| formula | functional | remark | ETS − EIS, with the reactants adsorbed separately as the initial state [eV] |
|---|---|---|---|
| the reaction cyclo[C(CH2CH2)CHCHCHCH]* + O* → cyclo[C(CHCH2)CHCHCHCH]* + OH* on Ru(10-11) | r2SCAN+rVV10//rev-vdW-DF2 | the same calculation in rev-vdW-DF2 missed its lab check; only an estimate, as no saddle converged | 1.13 |
| the reaction Co(CH2CHCH2)(CO)3* + O* → Co(CH2CHCH)(CO)3* + OH* on Co(0001) | RPBE//rev-vdW-DF2 | - | 1.11 |
| the reaction IrF2* + H* → IrF* + HF* on Ir(111) | rev-vdW-DF2 | this method missed its lab check | 0.29 |
| the reaction Ti(C2H5)Cl3* + H* → TiCl3* + C2H6* on Al-terminated γ-TiAl(110) | r2SCAN+rVV10//rev-vdW-DF2 | the same calculation in rev-vdW-DF2 missed its lab check; a much lower path may exist; the slab's lower magnetic state isn't used | 1.40 |